ferroelectric orthorhombic hafnium oxide, N_O-N_O, charge +1, spin 1/2, on the O site with 3 Hf at a mean 2.10 Å and the O site with 3 Hf at a mean 2.10 Å, about C1 symmetry, nucleus: Hf with 6 O at 2.10 to 2.31 Å and 1 N at 2.17 Å, 3.04 Å from the atom with the most spin
functional: HSE
remark: the electron may be partly the host's own; the isotropic part lacks core polarization
hafnium-177 hyperfine interaction tensor eigenvalue closest to zero: 76.1 MHz
hafnium-177 hyperfine interaction tensor eigenvalue with the middle absolute value: 76.8 MHz
principal component of A(¹⁷⁷Hf) with the largest absolute value: 96.9 MHz